First-principles data

G0W0 with spin-orbit coupling run on Ba2GeSe2Te2 in P21/m finished: theoretical band gap = 2.0 eV